- O-adsorbed Pt(111) (θ = 5.0 O/nm², initially adsorbate-free surface), 0.80 nm² cell: r2SCAN+rVV10 (remark: r2SCAN+rVV10's magnetism here may be an artefact) broken backbonds per supercell 0.0
- Mo5Si3 (space group I4/mcm), 0.2 at.% excess Mo: PBEsol + dilute-defect thermodynamics (remark: the same calculation in r2SCAN missed its lab check on diffusion in compounds; a lower path may exist) effective Ea of diffusion by the Mo vacancy mechanism at 300 °C, basal plane, sum of formation and migration energies 6.23 eV, effective Ea of diffusion by the Si vacancy mechanism at 300 °C, basal plane, sum of formation and migration energies 6.58 eV, apparent basal-plane diffusion activation energy at 300 °C, Mo antisite–vacancy complex mechanism, formation plus migration 4.89 eV, apparent basal-plane diffusion activation energy at 300 °C, Si antisite–vacancy complex mechanism, formation plus migration 8.57 eV, in-plane (⟂ c) effective diffusion activation energy at 300 °C, divacancy mechanism, including formation and migration terms 5.32 eV
- bilayer InSe (parallel, AbbA BccB stacking), at +4% biaxial strain, sites lettered from the bottom, anions in capitals: optB86b-vdW (remark: not checked against measurements) electrostatic potential difference (vacuum above minus vacuum below) 21.6 mV, in-plane rigid-layer mode frequency 14.7 cm^-1, rigid-layer LBM frequency 24.2 cm^-1, average electrostatic potential at the top-layer atoms relative to the bottom-layer atoms 19.4 mV
- amorphous multicomponent oxide with In, Ga and Zn cations in a mole ratio of 1:2:1, Ga atom (bonded to 4 O and 1 H; to 5 O without the defect; 1.79 Å from the defect) at interstitial H (charge -1; as H on metal; nearest metals Zn at 1.6 Å, Ga at 1.8 Å, In at 3.1 Å, Ga at 3.2 Å and Ga at 3.2 Å): r²SCAN (remark: such values missed their lab check; a learned potential made the glass; usually not the lowest form at this charge) nuclear quadrupole coupling constant C_Q of ⁷¹Ga -19.5 MHz, electric field gradient asymmetry parameter 0.72
- ScAl₇N₈ (space group Cm, #8), Ruᵢ center, an ordered alloy, with the pure elements as reservoirs: HSE (remark: a lower state may be missing; not converged with the cell's size; a hybrid suits this metal reservoir poorly; not checked against measurements) formation energy (charge -1, Fermi level at VBM) 10.62 eV, formation energy (charge -2, Fermi level at VBM) 15.05 eV
- zinc-blende InP (space group F-43m), N on P's site next to a vacancy of In, in its lowest form at each charge: r²SCAN relaxation volume at charge -3, Fermi level at the top of the valence band -33.3 Å3, relaxation volume ΔV_rel of the -3 charge state, Fermi energy at the conduction band edge -74.3 Å3, linear strain dependence of the formation energy under in-plane biaxial tension on (001), defect charge -3, Fermi level pinned at the valence band edge 129 meV/%, dE_f/dε for uniaxial stress ∥ [110] (ε > 0 in tension, q = -3, EF = E_VBM, min. over orientations) 46 meV/%, formation energy change per unit tensile strain under [110] uniaxial stress, highest value over orientations, q = -3, EF at the valence band maximum 82 meV/%
- gas-phase reaction AlH(NMe2)2 → Al(NMe2)2 + H: PBE0-D3(BJ) d(Al-H) to the leaving ligand in the reactant 1.580 Å, overall Wiberg-Mayer bond order between the leaving ligand and the rest of the complex 0.91, relaxed force constant of the cleaved bond, before cleavage 214 N/m, atoms-in-molecules (AIM) charge on the leaving ligand in the reactant -0.74 e, electronic dissociation energy to unrelaxed fragments 360 kJ/mol
- missing oxygen atom in amorphous In-Ga-Zn oxide with In, Ga and Zn in the atomic ratio 2:1:1, 171-atom sample no. 2: DD-PBE0 + transition-state theory with r2SCAN prefactors (remark: a learned potential made the glass; not checked against measurements; corrected for the glass's own relaxation) activation energy for defect diffusion (charge +2, 100–400 °C) 1.00 eV, log10 of the pre-exponential factor of the diffusion coefficient in cm²/s, q = +2, from 100 to 400 °C -2.2
- Ru(0001) with one Ru atom 4.2 Å below the surface replaced by I: rev-vdW-DF2 I height above the topmost atoms of the clean surface -4.18 Å, I displacement from the ideal lattice site 0.02 Å, distance from the iodine atom to its nearest ruthenium neighbor 2.74 Å, partial charge on I from Bader analysis 0.10 e, maximum relaxation distance of any host atom 0.12 Å
- β-Si₃N₄, (V_N + Si_N) complex, charge -1, spin 1/2, on the N site with 3 Si at a mean 1.74 Å and the N site with 3 Si at a mean 1.74 Å, about C1 symmetry, nucleus: Si with 3 N at 1.75 to 1.77 Å, with the most spin: HSE (remark: this charge is never the stable one; the isotropic part lacks core polarization) ²⁹Si HFC Axx (principal value of smallest magnitude) -691 MHz, ²⁹Si A-tensor principal component of second-largest magnitude -695 MHz, largest-magnitude principal value of the ²⁹Si hyperfine tensor -815 MHz
- polar orthorhombic (Pca21) HfO2 with Gd on 12.5% of the cation sites and compensating vacancies on 3.12% of the O sites, (111) film at -2% biaxial strain, one quasi-random Hf28Gd4O62 cell, single domain, axis 1 the long one and 3 along the polarization as counted from fluorite: r2SCAN+rVV10 (remark: not checked against measurements) elastic modulus C11 390 GPa, elastic modulus C22 399 GPa, elastic modulus C33 399 GPa, elastic modulus C23 145 GPa, elastic modulus C13 142 GPa, elastic modulus C12 168 GPa
- amorphous multicomponent oxide with In, Ga and Zn cations in a mole ratio of 3:1:2, In atom (bonded to 5 O; 4.00 Å from the defect) at an O vacancy (charge 0; the missing O was bonded to 2 In and 1 Ga; nearest metals In at 1.7 Å, In at 1.9 Å, Ga at 2.3 Å, In at 3.3 Å and In at 3.7 Å): LAK on r2SCAN geometries (remark: such values missed their lab check, which had only other elements; a learned potential made the glass; it may ionize in a larger cell) ¹¹⁵In C_Q -203 MHz
- RuSi (space group Pm3̄m, #221), freestanding 0.62 nm (110) film, 3 atomic layers, 300 K, current along [001]: RPBE on rescaled r2SCAN geometries (remark: not checked against measurements) G_ball/W (ΔEF = -0.2 eV) 8.01 G₀/nm, G_ball/W (ΔEF = -0.1 eV) 7.72 G₀/nm, G_ball/W (ΔEF = +0.1 eV) 7.77 G₀/nm, G_ball/W (ΔEF = +0.2 eV) 7.41 G₀/nm
- I-adsorbed Cu(100) (θ = 1.0 I/nm², initially adsorbate-free surface), removal of one surface atom as Cu(g), 1.01 nm² cell: r2SCAN+rVV10 (remark: not checked against measurements; an upper bound) lowest removal energy found among the sites, with any ligands supplied by the surface 4.64 eV
- process SiH₂I₂(g) + e⁻ → SiH₂I(g) + I⁺(g) + 2e⁻: ωB97M-V//ωB97X-D3(BJ) (remark: not checked against measurements) thermochemical reaction threshold ΔE(0 K) 13.37 eV
- gaseous InMe(SiH3), name: methyl(silyl)indium: ωB97X-D3(BJ) zero-point vibrational energy (ZPVE) 1.609 eV
- SiBr₃I adsorbed on the Si-terminated (112) surface of tetragonal WSi₂: rev-vdW-DF2 (remark: an adsorbate has partly split) minimum bond length from adsorbed-species bromine to surface silicon 2.37 Å, minimum bond length from adsorbed-species iodine to surface silicon 2.56 Å, longest bromine-silicon bond length in the adsorbate 2.75 Å, r(Si–I) within the adsorbate 2.98 Å
- Si–Ge oxidation reaction between HO₂⁻ and the SiH₂(GeH₃)–GeH₃ molecular cluster model of SiGe in aqueous solution, 3 further explicit waters, etchant at 1 mol/L, multistep oxidation: LC-ωPBE-D3(BJ)/SMD//B3LYP-D4 (remark: this method missed its lab check) Gibbs energy change ΔG for forming the prereaction complex from the separated reactants at 25 °C 19.9 kJ/mol, ΔG of TS1 for Si-O bond formation at 25 °C with respect to the separate reactants 34.6 kJ/mol, free energy of the adduct intermediate relative to the isolated reactants at 25 °C 29.6 kJ/mol, G(TS2) − G(separated reactants) at 25 °C (TS2: Ge–O formation, Si–Ge and O–O cleavage) 84.6 kJ/mol, Gibbs free energy change from the separated reactants to the product complex at 25 °C -409.1 kJ/mol
- free pair of neutral sulfur and cadmium atoms, lowest electronic state found, relative to the separate atoms: scalar-relativistic CCSD(T) (remark: not checked against measurements) E_int at R = 1.2 Å 46.24 eV, E_int at R = 1.3 Å 30.13 eV, E_int at R = 1.4 Å 19.38 eV, E_int at R = 1.5 Å 12.12 eV, E_int at R = 1.6 Å 7.214 eV, E_int at R = 1.8 Å 1.804 eV
- tetragonal (P42/nmc) phase of Hf₀.₅Zr₀.₅O₂ doped with Gd on 6.25% of cation sites, with 1.56% of the O sites vacant for charge compensation, clamped to the polar phase's (001) plane at 0% biaxial strain, in its own lowest orientation, one quasi-random Hf15Zr15Gd2O63 cell: r²SCAN (remark: not checked against measurements; the tetragonal cell is distorted, and is tetragonal only on average) average high-frequency dielectric constant ε∞ 4.80
- CuAl₂ (space group I4/mcm, #140), In_Al center: LAK + defect scattering theory (remark: not checked against measurements) isotropic average of the dilute-limit defect resistivity per at.% 0.563 μΩ cm per at.%
- reactant complex of the gas-phase reaction Hf(CH3O)(MeCp)2(CH3) + Si(OH)(NH2)3 → Hf(OSi(NH2)3)(CH3O)(MeCp)(CH3) + MeCpH, singlet; second reactant: a molecular model of a silanol on nitride; surface modeled: silicon nitride; MeCpH: 1-methylcyclopentadiene: ωB97X-D3(BJ) length of the Hf–C bond that is cleaved in the reaction 2.49 Å, bond order (Mayer) of the Hf–C bond broken on going from reactants to products 1.68, length of the H–O bond that is cleaved in the reaction 0.98 Å, bond order (Mayer) of the H–O bond broken on going from reactants to products 0.85, Hf-O internuclear distance for the bond formed in going from reactants to products 3.95 Å, Mayer bond order for the hafnium–oxygen bond established in the course of the reaction 0.05
- the gas-phase dissociation Mo(OH) → Mo + OH: ωB97M-V//ωB97X-D3(BJ) (remark: not checked against measurements) bond cleavage energy at 0 K 3.62 eV
- Si(100)-(2×1):H,OH with one of each on every dimer and all OH along the same edge of the row, F atom (bonded to Si of the surface; one of 2 alike) of reacted F2 (split into 2 × F (on Si)), coverage 0.85 per nm²: r2SCAN ΔSCF on r2SCAN+rVV10 geometries (remark: not checked against measurements; other products may be lower) F 1s binding energy shift relative to F bonded to F in gas-phase F₂ -6.69 eV, F 1s BE shift due to initial-state effects (reference: F attached to one F in an isolated F₂ molecule) -3.68 eV, core-hole relaxation part of ΔEB(F 1s) w.r.t. F bound to a neighbouring F in gas-phase F₂ -3.01 eV